DFT results

fluorinated (-111) facet of m-HfO2 (θ_F = 18.3 nm⁻²), surface Hf atom (bonded to 4 F and 4 O; 2.2 Å below the adsorbate-free surface's top heavy atom) beside intact adsorbed H2O, coverage 0.76 per nm²
functional: r2SCAN ΔSCF on r2SCAN+rVV10 geometries
remark: its lab check passed, but had no case like this; the surface is metastable, as it has a lower form; a bond of the surface opens; less sure for a transition metal in a compound
core-level Hf 4f7/2 binding-energy shift (relative to the substrate's own line): 1.13 eV
initial-state part of the Hf 4f7/2 shift (relative to the substrate's own line): 0.80 eV
final-state (screening) part of the Hf 4f7/2 shift (relative to the substrate's own line): 0.33 eV